Computed values

Compound & Space group & Method & Result \\
\hline
HfGaNaBr$_6$ & No. 163 & r²SCAN+rVV10 & effective mass of electrons in the (001) plane 1.1 m0; effective electron mass in the c direction 0.88 m0 \\
CaSnO3 & R-3 & r2SCAN meta-GGA & effective mass of electrons in the (001) plane 0.37 m0; effective electron mass in the c direction 0.46 m0 \\
Sr$_3$Rb$_3$IO$_8$ & No. 166 & r2SCAN meta-GGA & effective mass of electrons in the (001) plane 0.52 m0; effective electron mass in the c direction 0.57 m0 \\
Rb-K-Ga compound RbKGa₃ & I4/mmm & r2SCAN meta-GGA & effective mass of electrons in the (001) plane 0.32 m0; effective electron mass in the c direction 0.28 m0 \\
RbMgRhF6 & Imma & r2SCAN meta-GGA & effective mass of electrons along the crystallographic a axis 1.1 m0; conduction-band effective mass along b 37 m0; effective electron mass in the c direction 41 m0 \\
BeZnSe$_2$ & No. 26 & r2SCAN meta-GGA & effective electron mass in the c direction 0.21 m0; conduction-band effective mass along b 0.27 m0; effective mass of electrons along the crystallographic a axis 0.32 m0 \\
ZnLaAsSe & No. 166 & r²SCAN+rVV10 & effective mass of electrons in the (001) plane 0.11 m0 \\
C$_{12}$H$_{11}$BrN$_2$O$_2$ & No. 2 & r²SCAN+rVV10 & effective electron mass at 11° to the [01−1] direction 1.9 m0; m$_e$* at 18° from the (100) plane normal 3.8 m0; electron effective mass at 27° from the b axis 9.5 m0 \\